{"compound": "clean GaAs(110) surface", "system": "surface As atom (bonded to 3 Ga, and to Ga of the adsorbate; 0.1 Å below the adsorbate-free surface's top heavy atom) beside intact adsorbed GaMe3, coverage 0.74 per nm²", "method": "HSE06 ΔSCF on r2SCAN+rVV10 geometries", "remark": "its lab check passed, but had no case like this; at best metastable, as a reacted form is lower", "arsenic 3d5/2 core-electron binding energy shift (ΔCEBE) from the same level in the substrate [eV]": 0.01}